cubic Y2O3, Ca on the Y site adjacent to the O vacancy, q = 0, S = 1/2, 6-fold coordinated Y site with a mean O–Y distance of 2.28 Å, approximate C1 symmetry | DD-PBE0 on HSE06 geometries | spin population summed over all Ca atoms: 0.14 electrons | spin population summed over all O atoms: 0.26 electrons | spin population summed over all Y atoms: 0.60 electrons
monoclinic HfO2 (space group P21/c), Ca on Hf's site next to N on O's site, charge 0, spin 1/2, on the O site with 3 Hf at a mean 2.08 Å, about C1 symmetry | PBEsol on HSE06 geometries | spin population summed over all Ca atoms: 0.03 electrons | spin population summed over all Hf atoms: 0.01 electrons | spin population summed over all N atoms: 0.64 electrons | spin population summed over all O atoms: 0.32 electrons